Task: estimate the PBE result for the (110) surface of MgZnSe2 (P4/mmm) (13.6 Å film) (remark: doubtful).
Answer: density of electronic states g(E) within roughly 0.2 eV on either side of the Fermi level 0.090 states/eV per atom